Simulation summary

r²SCAN run on Al2SnTe (I-42d) (remark: doubtful) finished: me* = 0.33 m0
PET-MAD-S 1.6 (machine-learned potential) run on HfAl2Si (Cmcm) finished: E_form = -0.30 eV per atom
PET-OMat-S (machine-learned potential) run on Sr3PbO4 (Amm2), +4.5% biaxial strain in the (100) plane finished: strain energy = 27.19 meV atom⁻¹, average in-plane stress (tensile positive) = 4.581 GPa
Hartree-Fock run on SrCaTi2SnO8 (No. 8) (remark: doubtful: the cell and its end members may not have kept one structure) finished: excess enthalpy over a mechanical mixture of C2/m Ca2Ti2SnO8 and C2/m Sr2Ti2SnO8 = 7.478 meV atom⁻¹
r²SCAN run on Zr2VB4 (Immm), -1.2% biaxial strain in the (001) plane finished: lattice parameter a = 3.085 angstrom, b-axis length = 3.313 angstrom, lattice parameter c = 14.92 angstrom, theoretical density = 6.025 g/cm^3, average nearest-neighbour interatomic distance = 2.033 angstrom, shortest center-to-vertex distance in the B coordination polyhedron = 1.731 angstrom
r²SCAN+D3(BJ)-ATM run on Ca3AlGa2Si2NbO14 (No. 5), +1% [100] uniaxial strain finished: orientationally averaged electronic relative permittivity εr,∞ = 3.284, mean long-wavelength refractive index = 1.812
HSE run on GaAl3N3As (No. 160) (remark: doubtful: it includes the strain energy of another functional's geometry) finished: E_form = -0.70 eV per atom
BEEF-vdW run on Tl3ClBr2 (No. 71) finished: theoretical minimum vertical band gap = 2.706 eV
PET-OMat-S (machine-learned potential) run on Sc3IrGaAl2Ge2 (No. 38) finished: Voigt–Reuss–Hill shear modulus = 66.33 GPa, E_Hill = 163.6 GPa, Poisson's ratio (Voigt–Reuss–Hill average) = 0.234, vL (polycrystal) = 5.542 km/s, transverse elastic wave velocity in the polycrystal = 3.268 km/s, Debye temperature derived from elastic moduli = 413.6 K
r²SCAN run on CsKPbF6 (No. 156) finished: orientationally averaged electronic relative permittivity εr,∞ = 2.275, mean long-wavelength refractive index = 1.508, birefringence (ne − no) = -0.021
GGA-PBEsol run on Ta3TiMo2 (No. 123) finished: lowest optical phonon frequency at Γ (imaginary shown as negative) = 54.02 1/cm, phonon contribution to the basal-plane electrical resistivity at 300 K = 19.05 μΩ·cm, phonon-limited resistivity along the c axis at 300 K = 44.01 μΩ·cm, electron-phonon mass enhancement parameter λ = 0.826, electron MFP at 300 K = 3.693 nm
HSEsol run on Li2LaGaO4 (No. 121) finished: bulk modulus K = 127 GPa
HSE run on potassium hexahydridosilicate (K2SiH6) (No. 225) finished: lowest optical phonon frequency at Γ (imaginary shown as negative) = 121.1 1/cm
HSE run on CsSrBiBr6 (No. 149) finished: theoretical minimum vertical band gap = 4.527 eV
r²SCAN+D3(BJ) run on ScSeF (No. 12) finished: mean distance between the Sc site and its first-shell neighbors = 2.166 angstrom
optPBE-vdW run on Nb2VRh (P4/mmm) finished: lowest optical phonon frequency at Γ (imaginary shown as negative) = 117.6 1/cm